Computed values

Crystal, Space group, Theory, Spin Hall conductivity σ_SH from the HSE06 hybrid functional [ħ/e S/cm], Collinear spin Hall conductivity from HSE06 with spins parallel to the spin current [ħ/e S/cm]
Hf2ZrC3, P-3m1, "HSE06, intrinsic part, bands filled at 300 K", -364, 2
kotulskite (PdTe), P63/mmc, "HSE06, intrinsic part, bands filled at 300 K", 38, 38
Hf4C3, C2/c, "HSE06, intrinsic part, bands filled at 300 K", -236, 116
Au2Sb, P-3m1, "HSE06, intrinsic part, bands filled at 300 K", 251, 92
CaY2Te3, P-3m1, "HSE06, intrinsic part, bands filled at 300 K", -21, 42
Ba3Ta4O12, Im-3m, "HSE06, intrinsic part, bands filled at 300 K", -60, 0
HgZnSn2As4, I-4, "HSE06, intrinsic part, bands filled at 300 K", 2, 1
beta-PbO2, -, "HSE06, intrinsic part, bands filled at 300 K", 6, 0
BaSn3, P63/mmc, "HSE06, intrinsic part, bands filled at 300 K", -19, 214
NbO, Pm-3m, "HSE06, intrinsic part, bands filled at 300 K", -32, 0
BiPtSe, P213, "HSE06, intrinsic part, bands filled at 300 K", 312, 73
WNiB2, Pnma, "HSE06, intrinsic part, bands filled at 300 K", -885, 153